DFT results

rVV10 predicts that a sheet of Hf3Pt2Se10 [C2/m] (1 layer) has an electron affinity χ of 4.80 eV.

r2SCAN gives the In$_2$AlNP$_2$(100) surface [Imm2, #44] (d$_{slab}$ = 9.4 Å) an electron affinity χ of 4.18 eV.

LDA predicts that an ultrathin sheet of Bi$_2$Se$_2$Te [R3m, #160] (1 monolayer) (remark: doubtful) has an electron affinity χ of 4.58 eV.

r2SCAN gives the In$_3$Ga$_2$PAs$_4$(010) surface [Cm, #8] (d$_{slab}$ = 4.2 Å) an electron affinity χ of 3.51 eV.

PBEsol predicts that the Ca$_3$CrN$_3$(001) surface [Cmcm, #63] (d$_{slab}$ = 5.0 Å) has an electron affinity χ of 2.93 eV.

HSE06 predicts that the Cd$_3$HgS$_2$Te$_2$(11$\bar{2}$0) surface [P3m1, #156] (d$_{slab}$ = 6.5 Å) has an electron affinity χ of 3.67 eV.

optB88-vdW gives an ultrathin sheet of Hf$_4$SSe$_6$Te [Cm, #8] (2-layer) (remark: doubtful) an electron affinity χ of 5.16 eV.

r2SCAN gives the MgNb$_2$S$_4$(001) surface [Pnnm, #58] (d$_{slab}$ = 5.0 Å) an electron affinity χ of 4.59 eV.